Cl* on Ir(111) with 4.8 pre-adsorbed AlCl* per nm², 1.03 nm² cell | rev-vdW-DF2 | shortest adsorbate-to-substrate Cl–Ir bond distance: 2.48 Å